Q: What does DFT-r2SCAN give for an O atom (bonded to 2 Ga and 1 Zn; 3.70 Å from the defect) at interstitial H (charge +1; as a hydroxyl; nearest metals Ga at 2.4 Å, Ga at 2.5 Å, Zn at 2.7 Å, Ga at 3.0 Å and Ga at 3.1 Å) in InGaZnO4 in the amorphous state (remark: such values missed their lab check; a learned potential made the glass)?
A: The ¹⁷O quadrupolar coupling constant C_Q is 5.48 MHz and the η_Q is 0.45.

Q: What does DFT-r2SCAN give for Hg on Si's site in 4H-SiC [P63mc] (in its lowest form at each charge) (remark: not checked against measurements)?
A: The (0/-1) CTL above the VBM is 0.89 eV, the pressure coefficient of ε(0/-1) − E_V is 3 meV/GPa and the d(E_C − E_T)/dp, 0/-1 level is -1 meV/GPa.

Q: What does transition-state theory on optB88-vdW//r2SCAN+rVV10 give for the reaction SiMe2(nBu)(NMe2) → SiC8H21N(H)* (in which the surface's O-H bond parts, with what it took from the surface in brackets; SiMe2(nBu)(NMe2) = butyl(dimethylamino)dimethylsilane) on a-SiO2 slab with 4.1 surface OH per nm² (1.45 nm² cell, gas at 10 Pa) (remark: r2SCAN+rVV10 missed its lab check on sticking probabilities; one patch of a glass that a learned potential made; the product can fall back, so it assumes a further step that takes 1 s; the saddle may be that of another motion; the slab has a lower form)?
A: The log10 of the net turnover frequency in s⁻¹ at 150 °C, neglecting competing reactions is 2.7, the log10 of the net turnover frequency in s⁻¹ at 250 °C, neglecting competing reactions is 0.3, the log10 of the net turnover frequency in s⁻¹ at 350 °C, neglecting competing reactions is -2.4 and the log10 of the net turnover frequency in s⁻¹ at 450 °C, neglecting competing reactions is -4.3.

Q: What does a mean-field microkinetic model on optB88-vdW//rev-vdW-DF2 (worse than guessing on published processes) give for the thermal ALD cycle RhCl3 / purge / HCOOH / purge for Rh on Rh(111) (doses: 10 Pa for 2 s then 100 Pa for 10 s, with 5 s purges) (remark: this model missed its lab check)?
A: The minimum temperature of the ALD window, scanned from 50 to 400 °C is 200 °C and the ALD window upper limit (scan range 50–400 °C) is 275 °C.

Task: estimate the r2SCAN on r2SCAN+rVV10 geometries result for the reaction Si-O + NH3 → Si-NH2 + H-O of one molecule with one Si-O bond in MgSiO3 in the amorphous state (at one 1.63 Å bond picked as typical, with the attacked Si bonded to 4 O, and the leaving O to 2 Si at an angle of 125° to the bond) (remark: the same calculation in r2SCAN+rVV10 missed its lab check on reaction energies; a learned potential made the glass; other bonds change too; the search is unsure in glasses with a metal).
Answer: overall reaction energy from the free gas molecule and guest-free glass to the product (negative if downhill) 1.96 eV

Task: estimate the r2SCAN + T-matrix and Boltzmann transport result for an As-for-Zr substitution (As_Zr) in monoclinic zirconia [P21/c, #14] (charge -1, no free-carrier scattering, 1e20 defects/cm³) (remark: this method missed its lab check on dopants that give free carriers; the defect's scattering is probably a little low; the host's anharmonic force constants fit less well than usual).
Answer: ⟨τ_ph-def⁻¹⟩ at 1.5 THz (IFC perturbation only) 0.98 ns⁻¹, ⟨τ_ph-def⁻¹⟩ at 2 THz (IFC perturbation only) 3.6 ns⁻¹, ⟨τ_ph-def⁻¹⟩ at 3 THz (IFC perturbation only) 33 ns⁻¹, ⟨τ_ph-def⁻¹⟩ at 4 THz (IFC perturbation only) 76 ns⁻¹, ⟨τ_ph-def⁻¹⟩ at 6 THz (IFC perturbation only) 82 ns⁻¹ and ⟨τ_ph-def⁻¹⟩ at 8 THz (IFC perturbation only) 110 ns⁻¹

Q: What does RPBE//PBE0-D3(BJ) give for the gas-phase reaction Al(hfac)I2 → Al(hfac)I + I (hfac: hexafluoroacetylacetonate) (remark: not checked against measurements)?
A: The heat of reaction, ΔH, at 298 K is 252.8 kJ/mol.

Task: estimate the r2SCAN+rVV10 result for a free-standing β-Ga2O3 (100) slab (C2/m phase) with 6 cation layers (indexed on a 12.2 × 3.0 × 5.8 Å cell, 2×1 cell, with 1 × (3 O replaced by 2 N) on each face per 35 Å² cell) (remark: not checked against measurements).
Answer: mean bond distance from surface N to its 3 nearest-neighbor cations 1.87 Å, ⟨q_Bader⟩ of surface N_3c -1.49 e, mean bond distance from surface O to its 3 nearest-neighbor cations 1.89 Å and ⟨q_Bader⟩ of surface O_3c -1.31 e

Q: What does PBE0-D3(BJ) give for the gas-phase reaction Zr(MeCp)2Me(OMe) + HF → Zr(MeCp)MeF(OMe) + MeCpH?
A: The transition-state imaginary wavenumber (magnitude) is 546 1/cm, the transition-state F-H bond length (bond being broken) is 1.125 Å, the transition-state Zr-C bond length (bond being broken) is 3.707 Å, the C···H separation in the TS structure for the nascent bond is 1.434 Å and the Zr···F separation in the TS structure for the nascent bond is 2.196 Å.

Q: What does DD-r2SCAN give for a lattice vacancy (V_C) in diamond (carbon) (net spin 3 μB at charge -1 and 2 μB at charge -2) (remark: such values missed their lab check)?
A: The vertical emission energy for recombination of a conduction band electron with the defect in charge state -1 is 0.49 eV, the E_opt (vertical), electron photoionization to the conduction band from charge -2 is 0.70 eV, the vertical emission energy for radiative hole capture at charge state -2 is 4.89 eV and the vertical photoionisation energy for hole release from charge state -1 is 5.09 eV.

Q: What does one-shot HSE06 on r2SCAN+rVV10 orbitals and geometries give for a free-standing (001) film of 3 cation layers cut from rutile (P42/mnm) SnO2 (bare) (remark: this method missed its lab check; the k-mesh can miss a band edge)?
A: The depth of the bulk valence band maximum below the average of the two surface vacuum levels is 7.77 eV.

Task: estimate the PBE0-D3(BJ) on a saddle from the learned potential OrbMol-v2 result for vapor-phase SiF2 insertion into a bond of ZrCl4 producing Zr(SiClF2)Cl3 (remark: not checked against measurements; DFT didn't confirm this saddle).
Answer: relative electronic energy of the singlet TS for step 2 of 2 (separated reactants taken as zero) -46.5 kJ/mol

Task: estimate the PBE0-D3(BJ)//ωB97X-D3(BJ) result for the gas-phase dissociative ionization e⁻ + MoCpCl(CO) → MoCp(CO) + Cl⁺ + 2 e⁻ (remark: not checked against measurements; a ground state's spin is unsure).
Answer: thermochemical threshold at 0 K 17.46 eV

Q: What does HSE06 + Boltzmann transport with a constant mean free path give for Be5Pd [F-43m, #216] (r2SCAN structure) (remark: the same calculation in r2SCAN missed its lab check)?
A: The 295 K ordinary Hall coeff. (low field, − for electrons, + for holes) is 8.65 ×10⁻¹⁰ m³/C.

Q: What does RPBE//rev-vdW-DF2 give for the reaction SiCl3I* → SiCl2I* + Cl* on Si-terminated tetragonal MoSi2(112) (remark: the reactant is unbound in this method, so this means little)?
A: The E_TS − E_IS, with the adsorbed reactant as initial state is 0.78 eV.

Q: What does ωB97M-V/SMD//B3LYP-D4 give for F⁻ attack on SiH3-Cl in water with cleavage of the Si–Cl bond (3 further explicit waters, etchant at 1 mol/L, associative path) (remark: this method missed its lab check; the change with temperature is unreliable; rough, as its top isn't a saddle)?
A: The effective activation Gibbs energy at 80 °C (maximum rise above the lowest preceding minimum, reactants included) is 37.6 kJ/mol and the log10 of the reaction rate per bond in 1/s from the Eyring equation at 80 °C with 1 M etchant is 7.3.